Computed values

| crystal | symmetry | case | method | shear modulus [GPa] | Young's modulus [GPa] |
|---|---|---|---|---|---|
| GaAl2As3 | Imm2 | - | DFT (r2SCAN) | 46 | 114 |
| LiTiPtIn | F-43m, no. 216 | - | DFT (r2SCAN) | 33 | 90 |
| YRe₂AlC | Cmcm, no. 63 | - | DFT (r2SCAN) | 66 | 177 |
| CoNi₄Be₈ | I4/mmm, no. 139 | - | DFT (r2SCAN) | 127 | 308 |
| Ca₂Pd₄Sn₃ | Cmce, no. 64 | - | DFT (r2SCAN) | 28 | 77 |
| Na₄Zn₃V₃O₁₂Cl | P6₃, no. 173 | - | DFT (r2SCAN) | 11 | 31 |
| Ta3As2 | I4/mmm | - | r²SCAN+rVV10 | 88 | 211 |
| KCuRh2O4 | P-3m1 | - | r²SCAN+U | 53 | 143 |
| Ag₂Ti₂VO₆(PO₄) | P2₁, no. 4 | - | r²SCAN+rVV10 | 27 | 73 |
| Y₆Al₂C | Fm-3m, no. 225 | - | DFT (r2SCAN) | 45 | 109 |
| K₄Sr₁₂Sn₇Bi₁₂ | P-43n, no. 218 | - | r²SCAN+rVV10 | 10 | 26 |
| MnAl3N4 | P-43m | - | DFT (r2SCAN) | 58 | 158 |
| CsInP | C2/m, no. 12 | - | DFT (r2SCAN) | 18 | 44 |
| Rb₁₁Ag₃O₅ | R3m, no. 160 | - | r²SCAN+rVV10 | 11 | 28 |
| Sr₂CdH₄F₂ | I4/mmm, no. 139 | - | DFT (r2SCAN) | 24 | 62 |
| GaGeCN | P3m1, no. 156 | - | DFT (r2SCAN) | 139 | 335 |
| Re₃Ru₂OsB₉ | P-62m, no. 189 | - | DFT (r2SCAN) | 234 | 571 |
| LuSc₂Ir₃ | Cmmm, no. 65 | non-spin-polarized | DFT (r2SCAN) | 69.9 | 185 |
| MgSb₂ | I4₁22, no. 98 | - | DFT (r2SCAN) | 15 | 38 |
| Ca2Ir3In | R-3m | - | DFT (r2SCAN) | 45 | 121 |
| Y₂GaRuO₆ | P2₁/c, no. 14 | - | DFT (r2SCAN) | 77 | 205 |
| Ga2Sn2O7 | I4/m | - | DFT (r2SCAN) | 71 | 186 |
| Zr2RuRh5B | I4mm | - | DFT (r2SCAN) | 117 | 303 |
| tetragonal calcium disilicide | - | - | DFT (r2SCAN) | 44 | 108 |